## Hg4Te3Se [P-43m, No. 215], temperature: 300, doping: 20
a constant relaxation time in r2SCAN with spin-orbit coupling results
Seebeck coefficient with 10²⁰ electrons per cm³ at 300 K from the bands alone: -37 μV/K
Seebeck coefficient with 10²⁰ holes per cm³ at 300 K from the bands alone: 90 μV/K

## Zr2BrCl [R3m, No. 160], temperature: 300, doping: 20
a constant relaxation time in r2SCAN with spin-orbit coupling results
Seebeck coefficient with 10²⁰ electrons per cm³ at 300 K from the bands alone: -54 μV/K
Seebeck coefficient with 10²⁰ holes per cm³ at 300 K from the bands alone: -15 μV/K